First-principles data

| Compound | Symmetry | Method | Remark | Result |
|---|---|---|---|---|
| ScCo5Al4 | P4/mmm | DFT-r2SCAN | - | mean Sc Bader volume 9.9 Å³; mean Co Bader volume 17.9 Å³; mean Al Bader volume 5.5 Å³ |
| In3O3N | Ima2 | DFT-r2SCAN | - | Vzz at the N nucleus 3.52 ×10²¹ V/m²; nitrogen electric field gradient (EFG) asymmetry parameter 0.47; modulus of the nitrogen nuclear quadrupole coupling e²Qq/h 1.74 MHz; highest NQR transition frequency for N 1.51 MHz |
| Cu2RhTeO6 | P-1 | r2SCAN+U | - | saturation magnetisation μ_0M_s 0.094 T |
| BaAgAl | C2/m | DFT-r2SCAN | - | imaginary dielectric function ε2 (interband only) at 0.5 eV 41; imaginary dielectric function ε2 (interband only) at 0.75 eV 28; imaginary dielectric function ε2 (interband only) at 1 eV 28; imaginary dielectric function ε2 (interband only) at 1.25 eV 23; imaginary dielectric function ε2 (interband only) at 1.5 eV 16; imaginary dielectric function ε2 (interband only) at 2 eV 15 |
| Pd3CuS | P21 | DFT-r2SCAN | - | electronic density of states at the Fermi level N(EF) 0.51 per eV per atom |
| ScNiZn4 | C2/m | DFT-r2SCAN | - | mean Sc Bader volume 11.7 Å³; mean Ni Bader volume 15.8 Å³; mean Zn Bader volume 15.7 Å³ |
| La4Mn3Sb8 | I-42m | r2SCAN+rVV10 | - | logarithmic volume derivative of the magnetic moment 0.29; modulus of hydrostatic compression 57.7 GPa |
| C4H2N4S4 | C2/c | r2SCAN+rVV10 | - | n(C 2p) per atom summed over filled states 2.5; C 2p-band center vs. VBM (occupied states) -4.86 eV; n(H 1s) per atom summed over filled states 0.7; H 1s-band center vs. VBM (occupied states) -6.67 eV; n(N 2p) per atom summed over filled states 3.3; N 2p-band center vs. VBM (occupied states) -3.43 eV |
| BaPrMn2O5 | P4/mmm | r2SCAN+U | - | real part of the dielectric function at 633 nm 3.5; dielectric loss factor ε″ at 633 nm wavelength 0.19 |
| YZrSn | P4/nmm | DFT-r2SCAN | - | logarithmic volume derivative of the magnetic moment 0.25; modulus of hydrostatic compression 78.3 GPa |
| SrCo2Ga9 | P6/mmm | DFT-r2SCAN | - | mean imaginary part of the interband dielectric function from 800 to 2500 nm 24 |
| Cs2EuMgSb2 | P-4m2 | r2SCAN+rVV10 | - | mean atomic volume 40 A^3/atom |
| ScCo6P4 | P-6m2 | DFT-r2SCAN | - | shear elastic modulus 111 GPa; Young's modulus 284 GPa; Poisson coefficient 0.28; D_calc 6.99 g/cm^3; modulus of hydrostatic compression 216 GPa; Ranganathan–Ostoja-Starzewski anisotropy index 0.18 |
| Mg2RhSi2 | C2/m | DFT-r2SCAN | - | elastic tensor component C46 1.3 GPa |
| La2MgFeC | P4/mmm | DFT-r2SCAN | - | Vzz at the La nucleus -31.4 ×10²¹ V/m²; lanthanum electric field gradient (EFG) asymmetry parameter 0.01; modulus of the lanthanum nuclear quadrupole coupling e²Qq/h 156 MHz; highest NQR transition frequency for La 33.5 MHz; Vzz at the Mg nucleus -0.69 ×10²¹ V/m²; magnesium electric field gradient (EFG) asymmetry parameter 0.00 |
| Y5Au2Bi | I4/mcm | DFT-r2SCAN | metallic, and in good metals electrons carry most of the heat | B/G 2.54; longitudinal sound velocity vL 3.52 km s⁻¹; transverse sound velocity 1.79 km s⁻¹; average acoustic velocity 2.01 km s⁻¹; ΘD 199 K; minimum lattice thermal conductivity 0.44 W/(m·K) |